{"compound": "trigonal BiCs3O9Ta2", "space_group": "P-3m1", "method": "PBEsol", "wavenumber of the lowest-lying optical phonon at the Brillouin zone centre (negative if imaginary) [1/cm]": 40.59}
{"compound": "tetragonal Si2Y", "method": "r2SCAN", "N(E) within ~0.2 eV of EF [states/eV per atom]": 0.404, "ħω_p (directional average) [eV]": 5.574, "ab-plane unscreened plasma frequency [eV]": 5.077, "Drude plasma frequency for light polarized along c [eV]": 6.453, "direction-averaged ρλ [10⁻¹⁶ Ω m²]": 12.32, "in-plane ρλ product [10⁻¹⁶ Ω m²]": 13.88}